{"formula": "K2CuCrF6", "sg": "Fm-3m", "xc": "r2SCAN+U", "incompressibility [GPa]": 69}